| compound | symmetry | functional | remark | E$_{form}$ [eV/atom] |
|---|---|---|---|---|
| LaLuTi$_{2}$O$_{6}$ | P4/mmm | DFT-PBE | - | -3.0 |
| Fe$_{4}$P | Pm$\bar{3}$m | PW91 | doubtful: it includes the strain energy of another functional's geometry | 0.5 |